PBEsol ΔSCF on r2SCAN geometries predicts that the P–vacancy complex (P$_{Si}$–V$_{C}$) in 4H-silicon carbide (4H polytype, charge -1, on the C site with 4 Si at 1.89 Å and the Si site with 4 C at 1.89 to 1.90 Å, atom: P with 3 C at 1.86 to 1.88 Å, part of the defect) (remark: such values missed their lab check, which had only other elements) has a ΔE$_{B}$(P 2p) relative to P_Si (q = +1) of -2.36 eV.
HSE06 ΔSCF on r2SCAN geometries predicts that an In self-interstitial (In$_{i}$) in indium phosphide (charge +3, atom: P with 5 In at 2.58 to 2.71 Å, 2.6 Å from the defect) (remark: such values missed their lab check, which had only other elements; one k-point can split like atoms by about 0.3 eV) has a P 2p core-level binding energy shift from the defect-free crystal of 1.05 eV.
r2SCAN ΔSCF gives the P–N complex (P$_{N}$–N$_{i}$) in gallium nitride (charge -1, atom: P with 1 N at 1.69 Å and 3 Ga at 2.14 to 2.40 Å, part of the defect) (remark: such values missed their lab check, which had only other elements) a ΔE$_{B}$(P 2p) relative to P_Ga (q = +2) of -6.61 eV, a P 2p initial-state CLS vs. P_Ga (q = +2) of -6.14 eV and a final-state contribution to the P 2p core-level shift relative to P on the Ga site in charge state +2 of -0.47 eV.